Calculated properties

ordered Ti0.5Hf0.5Ge (space group P-6m2, No. 187) by GGA-PBE -> ΔEf -0.38 eV per atom
ordered MoS0.25Se1.75 (space group Cm, No. 8), under uniaxial strain of -1.6% in the [010] direction by GFN1-xTB (tight binding) (remark: doubtful: it relaxed to a cell whose proportions differ from the given one's by over 8%) -> effective mass of electrons 0.95 mₑ
ordered Zr0.5Ti0.5GeSi (space group F222, No. 22) by PET-OMat-S (machine-learned potential) -> average volume per atom 16.4 Å³ per atom
Ag1 Sn1 (space group Pm-3m, No. 221) by GGA-PBE -> density of states within about 0.2 eV of the Fermi energy 0.363 states/eV per atom